DFT results

Formula & Space group & Method & Result \\
\hline
monoclinic Rb$_2$Mg$_2$TeO$_6$ & C2/m, #12 & r2SCAN & electron mass (at 7° from the normal to the bc plane) 0.44 m_e; electron mass (along b) 0.46 m_e; electron mass (at 7° from c) 0.58 m_e \\
rhombohedral Bi$_2$TeS$_2$ & R$\bar{3}$m, #166 & r2SCAN+rVV10 & electron mass (in the ab plane) 0.16 m_e; electron mass (along c) 0.70 m_e \\
orthorhombic Cs$_2$S$_5$ & P2$_1$2$_1$2$_1$, #19 & r2SCAN+rVV10 & electron mass (along c) 1.2 m_e; electron mass (along a) 2.1 m_e; electron mass (along b) 2.8 m_e \\
triclinic Cr(SO$_4$)$_2$ & P1, #1 & r2SCAN+U & electron mass (at 2° from [110]) 5.3 m_e; electron mass (at 12° from [1−1−1]) 25 m_e; electron mass (at 17° from the normal to the ab plane) 39 m_e \\
tetragonal Rb$_2$SnI$_2$Br$_4$ & I4/mmm, #139 & r2SCAN+rVV10 & electron mass (in the ab plane) 0.35 m_e; electron mass (along c) 0.25 m_e \\
monoclinic Sr$_2$Mg(OH)$_6$ & P2$_1$/c, #14 & r2SCAN & electron mass (at 3° from a) 0.44 m_e; electron mass (across that direction) 0.46 m_e \\
rhombohedral CH$_3$O$_4$PZn & R$\bar{3}$, #148 & r2SCAN+rVV10 & electron mass (in the ab plane) 1.0 m_e; electron mass (along c) 1.2 m_e \\
tetragonal KSrAsO$_4$·8H$_2$O & I4$_1$md, #109 & r2SCAN & electron mass (in the ab plane) 0.56 m_e; electron mass (along c) 0.55 m_e \\
trigonal SrTi(AsO$_4$)$_2$ & P$\bar{3}$, #147 & r2SCAN & electron mass (in the ab plane) 2.3 m_e; electron mass (along c) 9.6 m_e \\
Ac2SnBr8 & C2/m & r2SCAN+rVV10 & electron mass (along b) 0.49 m_e; electron mass (at 5° from the normal to the ab plane) 3.1 m_e; electron mass (at 5° from a) 11 m_e \\
orthorhombic C$_{10}$H$_7$ClO & Pna2$_1$, #33 & r2SCAN+rVV10 & electron mass (along a) 1.7 m_e; electron mass (along c) 2.0 m_e; electron mass (along b) 6.9 m_e \\
RbPtO2 & Cmcm & r2SCAN & electron mass (along c) 5.8 m_e \\
K2AgTaS4 & Fddd & r2SCAN+rVV10 & electron mass (along a) 1.6 m_e; electron mass (along c) 2.0 m_e; electron mass (along b) 3.4 m_e \\
NaGaSi3O8 & P-1 & r2SCAN & electron mass (at 3° from c) 0.48 m_e; electron mass (at 4° from the normal to the bc plane) 0.51 m_e; electron mass (at 25° from the normal to the ac plane) 0.53 m_e \\
monoclinic K$_2$PmPuTe$_4$ & P2/m, #10 & r2SCAN+rVV10 & electron mass (at 5° from a) 4.6 m_e; electron mass (along b) 23 m_e; electron mass (at 5° from the normal to the ab plane) 34 m_e \\
orthorhombic Ge$_3$O$_4$ & Pbam, #55 & r2SCAN & electron mass (along c) 0.31 m_e; electron mass (along b) 2.5 m_e; electron mass (along a) 3.1 m_e \\
rhombohedral LiIn(CO$_3$)$_2$ & R$\bar{3}$, #148 & r2SCAN & electron mass (in the ab plane) 0.64 m_e; electron mass (along c) 7.0 m_e \\
rhombohedral La$_6$RhO$_{12}$ & R$\bar{3}$, #148 & r2SCAN & electron mass (in the ab plane) 10 m_e; electron mass (along c) 4.7 m_e \\
rhombohedral Ni$_2$Fe$_3$P$_6$TeO$_{24}$ & R3, #146 & r2SCAN+U & electron mass (in the ab plane) 2.1 m_e; electron mass (along c) 2.4 m_e \\
tetragonal MgCdSi$_2$P$_4$ & I$\bar{4}$, #82 & r2SCAN & electron mass (in the ab plane) 0.34 m_e; electron mass (along c) 0.59 m_e \\
trigonal Ce$_2$PH$_2$I & P$\bar{3}$m1, #164 & r2SCAN & electron mass (in the ab plane) 0.98 m_e; electron mass (along c) 0.47 m_e \\
tetragonal CuMg$_{30}$CrO$_{32}$ & P4/mmm, #123 & r2SCAN+U & electron mass (in the ab plane) 29 m_e \\
Gd2SiBr2 & P-3m1 & r2SCAN+rVV10 & electron mass (in the ab plane) 0.25 m_e; electron mass (along c) 1.2 m_e \\
monoclinic Cu$_2$NiF$_6$ & C2/m, #12 & r2SCAN+U & electron mass (along b) 2.2 m_e; electron mass (at 21° from [101]) 2.2 m_e; electron mass (at 10° from [10−1]) 19 m_e \\